First-principles data

monoclinic ordered Sc0.75Al0.25N (No. 10) by DFT (r2SCAN) -> density 4.209 g/cm³, mean distance to the nearest neighbour 2.166 Å, lattice constant a 5.417 Å, lattice constant b 3.117 Å, lattice constant c 10.33 Å, β of the conventional cell 99.86 °